Computed values

Crystal, Space group, System, Functional, Remark, net magnetization [μ_B/atom]
CrVTi10, "P-62m, No. 189", 1/1 superlattice, revTPSS, -, 0.3
Pt4Fe2WMo, "P4/mmm, No. 123", 2/2 superlattice, DFT-LDA, -, 0.8
RhMn3Ti2Zr2, "P4mm, No. 99", 2/2 superlattice, LAK, doubtful, 0.6
Ga2NiCo, "P4/mmm, No. 123", 3/3 superlattice, WC, -, 0.0